At the PET-OMat-S (machine-learned potential) level, Ti5Pt (space group C2/m) shows a bulk modulus of 123 GPa. At the PET-OMAD-S (machine-learned potential) level, PtCu intermetallic (space group Pmmn) shows a bulk modulus of 204 GPa. At the HSE06 level, scandium yttrium sulfide (Sc2YS) (space group R-3m) shows a bulk modulus of 63 GPa. According to MACE-MPA-0 (machine-learned potential), LaCoAs (space group I41md) has a bulk modulus of 89 GPa. According to PBEsol, potassium hexafluoroantimonate (space group Fm-3m) has a bulk modulus of 16 GPa. At the vdW-DF2 level, TaHfW2 (space group Fm-3m) shows a bulk modulus of 191 GPa. According to PET-OMat-S (machine-learned potential), Sc4CuZnGa2 (space group R-3m) has a bulk modulus of 81 GPa. At the rVV10 level, C12H32N2Se9 (space group C2) shows a bulk modulus of 10 GPa. According to PET-OMAD-S (machine-learned potential), Ti2NbSiGe5 (space group C2) has a bulk modulus of 131 GPa. According to PET-OMat-S (machine-learned potential), Sr4Ca2SnGeSe8 (space group C2/m) has a bulk modulus of 45 GPa. At the r²SCAN level, Sc4PtCo2Ga intermetallic (space group R-3m) shows a bulk modulus of 108 GPa. At the PET-MAD-S 1.6 (machine-learned potential) level, Mg2PSb3 (space group Cmc21) shows a bulk modulus of 35 GPa. According to rev-vdW-DF2, bromine (space group P21/c) has a bulk modulus of 14 GPa. When Br2 (solid, Cmce) is measured, the bulk modulus is 12.2 GPa. According to PBEsol, niobium cobalt silicide (Nb5CoSi2) (space group P-4m2) has a bulk modulus of 201 GPa. According to r²SCAN, strontium copper germanide (SrCuGe3) (space group I4mm) (on the lattice of SrPdGe3) has a bulk modulus of 60 GPa. At the rigid-ion Morse (force field) level, titanium orthosilicate (space group F-43m) shows a bulk modulus of 109 GPa. At the PET-OMat-S (machine-learned potential) level, Mg3Be4S3Te4 (space group R3m) shows a bulk modulus of 51 GPa. According to PET-OMAD-S (machine-learned potential), indium gallium aluminum phosphide (InGaAl5P7) (space group R3m) has a bulk modulus of 79 GPa. At the r²SCAN level, lanthanum sulfide (La3S4) (space group Cmmm) shows a bulk modulus of 55 GPa. When La3S4 (I-43d) is measured, the bulk modulus is 74 GPa. According to PBEsol, Nb3ZrBi2P2 (space group P3m1) has a bulk modulus of 132 GPa. According to PBEsol, Sc3Sn intermetallic (space group Pm-3m) has a bulk modulus of 70 GPa. At the EAM (force field) level, TiCoNiCu intermetallic (space group Pmmm) (remark: doubtful: it relaxed to a cell whose proportions differ from the given one's by over 8%) shows a bulk modulus of 123 GPa. According to r²SCAN, Sc6Cu2ZnAg3 intermetallic (space group I4mm) has a bulk modulus of 90 GPa. According to r²SCAN, Ta4W5 intermetallic (space group I4/mmm) has a bulk modulus of 263 GPa.